Computed values

O2SiSnSr6 (P4/mmm); HSE06; calculated smallest valence-to-conduction band gap at the same k-point 0.228 eV